Simulation summary

Cs6InGaNb8W8O48 (P1) by r2SCAN+U => ρ 5.79 g cm⁻³, energy relative to competing phases 29 meV per atom
La2MnO4 (P42/ncm) by r2SCAN+U => ρ 6.39 g cm⁻³, energy relative to competing phases 71 meV per atom